DFT results

Within HSE06, the (11$\bar{2}$0) V$_2$AlC surface (R3m, no. 160) (7.2 Å thick film) (remark: doubtful: it includes the strain energy of another functional's geometry) is found to have a surface energy γ of 2.94 J m-2. Within PBEsol, the (11-20) surface of In2Ga3PSb4 (R3m) (6.5 Å film) is found to have a calculated E$_g$ (direct) of 0.366 eV.